According to r²SCAN, W4Cr [R-3m] has a formation energy of 0.1 eV/atom. According to HSE06, Sr2Li2BiSbTe6 [P-1] (2 + 2 superlattice) has a calculated band gap of 1.5 eV. According to r²SCAN, Mn2Co2SiGe [P-3m1] (2 + 2 superlattice) has a magnetic moment of 1.4 μB/atom. According to PET-MAD-S 1.6 (machine-learned potential), Pd2Te [#194] has a bulk modulus of 112 GPa.